DFT results

crystal, symmetry, theory, result
MgZnSn2O6, "R3, rhombohedral", r²SCAN, electron DOS mass 0.27 m_0; smallest principal value of the conduction-band effective mass tensor 0.28 m_0; heaviest principal electron mass 0.28 m_0; vertical energy gap from the conduction band edge to the next band up 4.21 eV; hole density-of-states effective mass 4.90 m_0; smallest principal effective mass of holes 3.09 m_0
Ga3PTe3, "C2221, orthorhombic", r²SCAN, magnetization M 0.00 μ_B/atom